## the gas-phase silylation MoOF4 + SiHCl3 → MoO(SiCl3)F3 + HF
PBE0-D3(BJ)//ωB97X-D3(BJ) results
remark: not checked against measurements
enthalpy change from reactants to products at 298 K: 88.1 kJ/mol

## OsO$_4$ + SiH$_2$Cl$_2$ → OsO$_3$(SiH$_2$ClO)Cl (addition, gas phase)
r2SCAN-D4//ωB97X-D3(BJ) results
remark: not checked against measurements
enthalpy change from reactants to products at 298 K: 49.2 kJ/mol

## gas-phase reaction Sn(CH$_3$)$_4$ + CH$_3$SH → Sn(CH$_3$S)(CH$_3$)$_3$ + CH$_4$
PBE0-D3(BJ)//ωB97X-D3(BJ) results
enthalpy change from reactants to products at 298 K: -85.8 kJ/mol

## gas-phase reaction Si(CH$_3$)$_3$(OH) + H$_2$O → Si(CH$_3$)$_2$(OH)$_2$ + CH$_4$
PW6B95-D3(BJ)//ωB97X-D3(BJ) results
enthalpy change from reactants to products at 298 K: -118.4 kJ/mol